Computed values

AgBi2O6 in C2/m; r²SCAN; compression modulus 90 GPa
GaSiTe in R-3m; r²SCAN; r2SCAN-calculated ε_inf 9.37
rhombohedral BeAlO3H in #160; r2SCAN+rVV10; ΔHf -2.68 eV/atom
cubic Ni2Yb in #227; r²SCAN; maximum on-site magnetic moment 0.21 μ_B; spontaneous magnetization 0.00 T; abs((N_↑ − N_↓)/(N_↑ + N_↓)) at EF 0.00 %
rhombohedral Ru7TaTi6(10-11) surface in #148; r²SCAN; γ_surf 2.94 J m⁻²
orthorhombic VO2F(010) surface in #54; r2SCAN+rVV10; IP 8.79 eV
tetragonal Cu2AcSi2(112) surface in #139; r²SCAN; WF 3.70 eV
hexagonal YTlSe2 in #194; HSE06+D3; net magnetic moment μ 0.00 μ_B/atom
rhombohedral Al3MgLiSi9O24 in #146; HSE06; calculated energy band gap 6.06 eV
rhombohedral In2MgTe4 in #166; HSE06+D3; calculated direct band gap 1.14 eV; calculated band gap including spin-orbit coupling 0.87 eV; crystal density 5.61 g/cm³; energy relative to competing phases 5 meV per atom [lab value: In2MgTe4 (β-Cu2HgI4 type, I-42m): density 5.39 g/cm³]
monoclinic Ga3In8N11 in #4; r²SCAN; ΔHf -0.24 eV/atom
trigonal ReBi3BaNaKO13(0001) surface in #147, atoms: as cut; r2SCAN+rVV10; semi-local DFT ionization potential (IP) 9.07 eV; χ (semilocal DFT) 7.28 eV